First-principles data

We ran HSE06 on r2SCAN geometries on an In atom (bonded to 5 O; 3.61 Å from the defect) at an O vacancy holding one H (charge -1; as H on metal; the missing O was bonded to 2 Ga and 2 Zn; nearest metals Zn at 1.3 Å, Zn at 1.6 Å, Ga at 2.3 Å, In at 2.8 Å and Ga at 3.2 Å) in a-InGaZnO₄ (cooling rate 3 K/ps) (remark: such values missed their lab check, which had only other elements; a learned potential made the glass; it may ionize in a larger cell; metals trap two of the electrons, and in HSE06 such forms are almost never as stable as charge +1) and found that its quadrupole coupling C_Q of ¹¹⁵In is 230 MHz.